Computed values

regular Hf atom (as a self-trapping site) near the interface of HfO2/nitrided SiO2 on Si(001), 3.3 Å into the amorphous HfO2 from interface 3, the second interface of SiO2 with HfO2, at a site bonded to 5 O, Fermi level at the VBM of Si by HSE (remark: one site in one model; not checked against measurements) -> formation energy from the neutral site as built, charge 0 0.00 eV